Computed values

Q: What does DD-PBE0 give for an O vacancy holding two H in amorphous In-Ga-Zn oxide (In:Ga:Zn = 3:1:2) (remark: a learned potential made the glass; not checked against measurements)?
A: The spread (1σ) of the +2/0 defect transition level over sites is 0.20 eV and the site-to-site standard deviation of the +2/0 thermodynamic transition level, allowing any energy-lowering hop in each charge state is 0.21 eV.

Task: estimate the HISS result for interstitial H in amorphous In-Ga-Zn oxide (In:Ga:Zn = 4:1:1) (remark: a learned potential made the glass; not checked against measurements; some of its traps are shallow in r2SCAN, and may ionise in a larger cell).
Answer: spread (1σ) of the +1/-1 defect transition level over sites 0.18 eV and site-to-site standard deviation of the +1/-1 thermodynamic transition level, allowing any energy-lowering hop in each charge state 0.18 eV

Q: What does DD-PBE0 give for a-InGaZnO4 containing one V_O (cooling rate = 270 K/ps) (remark: a learned potential made the glass; not checked against measurements; some of its traps are shallow in r2SCAN, and may ionise in a larger cell)?
A: The spread (1σ) of the +2/0 defect transition level over sites is 0.38 eV, the site-to-site standard deviation of the +2/0 thermodynamic transition level, allowing any energy-lowering hop in each charge state is 0.37 eV and the σ of ε(+2/0) over sites, both charges on the same site is 0.33 eV.

Q: What does HSE06 (relaxed in HSE06) give for O_i in a-In-Ga-Zn-O (In:Ga:Zn = 3:2:1) (remark: a learned potential made the glass; not checked against measurements, and a related check on crystals missed)?
A: The spread (1σ) of the 0/-2 defect transition level over sites is 0.16 eV, the spread (1σ) of the 0/-1 defect transition level over sites is 0.34 eV, the spread (1σ) of the -1/-2 defect transition level over sites is 0.22 eV, the standard deviation over sites of the (0/-2) transition level above the valence band maximum is 0.17 eV, the standard deviation over sites of the (0/-1) transition level above the valence band maximum is 0.34 eV and the standard deviation over sites of the (-1/-2) transition level above the valence band maximum is 0.24 eV.

Q: What does r2SCAN meta-GGA give for oxygen vacancy (V_O) in amorphous indium gallium zinc oxide with In:Ga:Zn = 1:4:1 (remark: a learned potential made the glass; not checked against measurements; the RPA puts such levels lower in energy; some of its traps are shallow in r2SCAN, and may ionise in a larger cell)?
A: The spread (1σ) of the +2/0 defect transition level over sites is 0.34 eV, the site-to-site standard deviation of the +2/0 thermodynamic transition level, allowing any energy-lowering hop in each charge state is 0.31 eV and the σ of ε(+2/0) over sites, both charges on the same site is 0.34 eV.

Q: What does HSE06 (relaxed in HSE06) give for the V_O-2H complex in a-InGaO with In:Ga = 1:2 (remark: a learned potential made the glass; not checked against measurements; the RPA puts such levels lower in energy)?
A: The spread (1σ) of the +2/0 defect transition level over sites is 0.27 eV and the site-to-site standard deviation of the +2/0 thermodynamic transition level, allowing any energy-lowering hop in each charge state is 0.23 eV.